1. Ni1 Pd2 Sn1 [Fm3̄m]: hybrid DFT (HSE06) computed band gap 0.0 eV
2. NaScGeO4 [I-4]: DFT (r2SCAN) volume 16 Å³/atom
3. Ba1 F1 Sc1 Si1 [P4/nmm], under biaxial strain of -1.5% in the (100) plane: hybrid DFT (HSE06) volume 25 Å³/atom
4. Cr1 In1 O2 [R3̄m]: hybrid DFT (HSE06) lowest optical phonon at the zone centre (negative if imaginary) 68.62 cm⁻¹